{"compound": "NPdZr2", "space_group": "R3m, #160", "system": "constrained to the Ti2PdN lattice", "method": "r2SCAN meta-GGA", "ρ_ph(300 K) in the ab plane [μΩ cm]": 12.53, "phonon-induced electrical resistivity in the c direction at 300 K [μΩ cm]": 58.76, "λ_ep": 0.261, "electron mean free path at 300 K [nm]": 9.262}
{"compound": "AsB2P", "space_group": "P-4m2, #115", "method": "PBEsol on HSE06 bands with spin–orbit coupling", "remark": "doubtful", "mobility of holes in the c direction at 300 K [cm²/(V s)]": 2605, "hole mobility along the stress direction at 300 K [cm²/(V s)]": 2301, "μ_p (⊥ stress, avg., 300 K) [cm²/(V s)]": 2453}
{"compound": "MgTi2O4", "space_group": "Fd-3m", "method": "HSEsol", "lowest zone-center optical phonon frequency (negative if imaginary) [cm^-1]": 41.29}
{"compound": "NbRh7", "space_group": "Fm-3m, #225", "method": "OFR2", "average volume per atom [Å^3/atom]": 13.9}
{"compound": "CdZn2Te3", "space_group": "Cc", "system": "+0.75% biaxial strain in the (001) plane", "method": "DD-RSH-CAM", "computed minimum direct band gap [eV]": 2.167}
{"compound": "Br3Ca3P", "space_group": "Pm-3m, #221", "method": "DFT-LDA", "lowest zone-center optical phonon frequency (negative if imaginary) [cm^-1]": 36.09, "mean electronic dielectric constant ε_∞": 5.509, "mean long-wavelength refractive index": 2.347, "birefringence (n_e − n_o)": 0.000}
{"compound": "MoS4Sn", "space_group": "R3m, #160", "method": "r2SCAN+D3(BJ)", "remark": "doubtful: the gap is so narrow that the bands may be inverted", "effective mass of electrons [m0]": 0.54}
{"compound": "AuInSc2", "space_group": "P4/mmm, #123", "system": "external pressure of 2 GPa", "method": "DFT (PBEsol)", "remark": "doubtful; without LO-TO splitting", "highest phonon wavenumber at q = 0 (without LO–TO splitting) [cm^-1]": 236}
{"compound": "strontium dioxide", "space_group": "Cmcm, #63", "system": "+2.25% strain along [001], no Poisson relaxation", "method": "G0W0+BSE", "binding energy of the lowest Q = 0 exciton [eV]": 2.514, "BSE refractive index at 589 nm": 1.650}
{"compound": "cadmium monoxide", "space_group": "Fm-3m, #225", "system": "-0.8% (001) biaxial strain", "method": "HSE06 hybrid DFT", "computed energy band gap [eV]": 0.87, "lab value": "CdO (Fm-3m): optical gap = 2.3 eV (undoped)"}
{"compound": "Mg3ZnSi2O8", "space_group": "R-3m", "method": "DD-RSH-CAM+SOC", "computed energy band gap [eV]": 8.12}
{"compound": "Fe4Pd6ZnAg", "space_group": "I4/mmm", "method": "r2SCAN meta-GGA", "formation enthalpy [eV/atom]": -0.18}
{"compound": "InNiSb", "space_group": "F-43m, #216", "method": "DFT (PBEsol)", "formation enthalpy [eV/atom]": -0.18}
{"compound": "KAg3ZrSe4", "space_group": "P-43m", "method": "TASK", "effective mass of electrons [m0]": 0.35}
{"compound": "KAg2PTe4", "space_group": "I-42m", "method": "HSE06 hybrid DFT", "effective mass of electrons [m0]": 0.61}
{"compound": "In2BiP", "space_group": "P-4m2", "method": "PET-OMAD-S (machine-learned potential)", "bulk modulus B [GPa]": 46}
{"compound": "wolfram", "space_group": "Cccm, #66", "method": "rev-vdW-DF2", "computed energy band gap [eV]": 0.00, "lab value": "W (Im-3m): band gap = 0 eV (a metal, no gap)"}
{"compound": "beryllium dicarbide", "space_group": "P42/mnm, #136", "method": "RPA@r2SCAN", "formation enthalpy [eV/atom]": 0.67}
{"compound": "IrNiV", "space_group": "P63/mmc, #194", "method": "DFT (PBEsol)", "lowest zone-center optical phonon frequency (negative if imaginary) [cm^-1]": 68.87}
{"compound": "CoHfP", "space_group": "P-62m, #189", "system": "constrained to the NbCoP lattice", "method": "r2SCAN meta-GGA", "mean nearest-neighbour distance [angstrom]": 2.380, "⟨d⟩ from the Hf site to its 15 NNs [angstrom]": 2.811}
{"compound": "B4ScY", "space_group": "P6/mmm, #191", "method": "OFR2", "density of states within about 0.2 eV of the Fermi energy [states/eV per atom]": 0.306}
{"compound": "Cd2Cu2HgS5", "space_group": "R3m, #160", "method": "HISS", "average volume per atom [Å^3/atom]": 21.8}
{"compound": "zinc indium selenide", "space_group": "P-42m, #111", "system": "+1% (001) biaxial strain", "method": "HISS", "remark": "without LO-TO splitting", "highest phonon wavenumber at q = 0 (without LO–TO splitting) [cm^-1]": 219}
{"compound": "Cd2GeSe4", "space_group": "I-42m, #121", "method": "MACE-MPA-0 (machine-learned potential)", "bulk modulus B [GPa]": 25}